{"formula": "TaAs", "sg": "I41md", "xc": "DFT (r2SCAN)", "lowest ω_opt(Γ) (< 0 if imaginary) [cm^-1]": 124.0}
{"formula": "hexagonal-diamond Ge", "sg": "P63/mmc", "case": "biaxial ε_∥ = -2.4%, (0001) plane", "xc": "PET-MAD-S 1.6 (machine-learned potential)", "lowest ω_opt(Γ) (< 0 if imaginary) [cm^-1]": 62.58}